DFT results

[scalar-relativistic r2SCAN] Ne + Ag system (two neutral atoms in free space), lowest-energy state found, zero impact parameter, as a function of c.m. collision energy (remark: not checked against measurements): distance of closest approach at 1000 eV = 0.4886 Å, distance of closest approach at 3000 eV = 0.3204 Å
[scalar-relativistic MP2] Mg + Cd system (two neutral atoms in free space), lowest-energy state found, zero impact parameter, as a function of c.m. collision energy (remark: not checked against measurements): distance of closest approach at 1000 eV = 0.518 Å, distance of closest approach at 3000 eV = 0.3471 Å
[scalar-relativistic LDA] B + Ag system (two neutral atoms in free space), lowest-energy state found, zero impact parameter, as a function of c.m. collision energy (remark: not checked against measurements): distance of closest approach at 1000 eV = 0.3874 Å, distance of closest approach at 3000 eV = 0.2468 Å
[scalar-relativistic MP2] an isolated pair of neutral Xe and La atoms, lowest electronic state found, head-on collision, by centre-of-mass energy (remark: not checked against measurements): distance of closest approach at 1 eV = 2.756 Å, distance of closest approach at 3 eV = 2.447 Å, distance of closest approach at 10 eV = 2.079 Å, distance of closest approach at 30 eV = 1.747 Å, distance of closest approach at 1000 eV = 0.753 Å, distance of closest approach at 3000 eV = 0.539 Å
[scalar-relativistic LDA] Ne + Hg system (two neutral atoms in free space), lowest-energy state found, zero impact parameter, as a function of c.m. collision energy (remark: not checked against measurements): distance of closest approach at 1000 eV = 0.533 Å, distance of closest approach at 3000 eV = 0.3636 Å
[scalar-relativistic CCSD(T)] F + Mn system (two neutral atoms in free space), lowest-energy state found, zero impact parameter, as a function of c.m. collision energy (remark: not checked against measurements): distance of closest approach at 1000 eV = 0.390 Å, distance of closest approach at 3000 eV = 0.2425 Å
[scalar-relativistic MP2] Ir + Au system (two neutral atoms in free space), lowest-energy state found, zero impact parameter, as a function of c.m. collision energy (remark: not checked against measurements; lacks spin-orbit coupling, which matters here; less sure, as one determinant describes the pair poorly): distance of closest approach at 1 eV = 1.974 Å, distance of closest approach at 3 eV = 1.891 Å, distance of closest approach at 10 eV = 1.725 Å, distance of closest approach at 30 eV = 1.515 Å
[scalar-relativistic Hartree-Fock] Au + Tl system (two neutral atoms in free space), lowest-energy state found, zero impact parameter, as a function of c.m. collision energy (remark: not checked against measurements; lacks spin-orbit coupling, which matters here): distance of closest approach at 1 eV = 2.189 Å, distance of closest approach at 3 eV = 2.063 Å, distance of closest approach at 10 eV = 1.852 Å, distance of closest approach at 30 eV = 1.612 Å, distance of closest approach at 100 eV = 1.326 Å